At the HSE06+D3 level, triclinic C5H4As2O3Se2 [P-1, no. 2] (under 2 GPa) shows an effective mass of electrons of 1.48 m_e.
At the r²SCAN+D3(BJ) level, monoclinic SiF4 [C2/c, no. 15] ((001) biaxial strain, ε = -1%) shows an effective mass of electrons of 0.62 m_e.
According to DFT-PBEsol, monoclinic K2I3Br [C2/m, no. 12] has an effective mass of electrons of 0.60 m_e.
According to DFT-PBEsol, MgZnSn2O6 [R3] (on the lattice of ZnCdSn2O6) has an effective mass of electrons of 0.21 m_e.
At the MN12-SX level, tetragonal Ba4Sb2S [I4/mmm, no. 139] shows an effective mass of electrons of 0.38 m_e.
According to MS-B86bl, cubic ZrFe2Sn [Fm-3m, no. 225] (remark: doubtful) has an effective mass of electrons of 1.33 m_e.
According to DFT-r2SCAN, Cs2SrTe2 [Ibam] has an effective mass of electrons of 0.31 m_e.
According to DFT-PBEsol, calcite-type InBO3 has an effective mass of electrons of 0.43 m_e.